Calculated properties

When A15 AlV$_3$ is calculated with DFT (PBEsol), the density of states within about 0.4 eV of the Fermi energy is 1.470 states/eV per atom, the spin polarization near the Fermi level is -3.87 % and the maximum local spin moment is 0.180 μ_B.